AlV4S8 (space group F-43m)
functional: r2SCANh
spin moment of V: 1.63 μB